When interstitial hydrogen near the interface between amorphous Al2O3 and monolayer WSe2 (0.4 Å deep on the ML WSe2 side of interface 2, +1 charge state bonded to 1 O, -1 charge state bonded to 1 Al) is calculated with HSE06+D3(BJ) (remark: one site in one model; one charge is only metastable; a charge may be bound only by the small cell; its depth differs with its charge; this method missed its lab check), the E(+1/0) − Ev, 1L-WSe2 is 2.48 eV, the EC − ε(+1/0) for monolayer WSe2 is -0.73 eV, the defect level (+1/0) above EV of a-Al2O3 is 4.68 eV and the energy from the +1/0 transition level up to the amorphous Al2O3 CBM is 0.76 eV.